{"formula": "Pt3Pd3Co4Fe2", "sg": "Cm, No. 8", "xc": "SevenNet-l3i5 (machine-learned potential)", "remark": "doubtful", "mixing enthalpy with respect to P3m1 FeCo2Pd3 and P3m1 FeCo2Pt3 [meV per atom]": -32.51}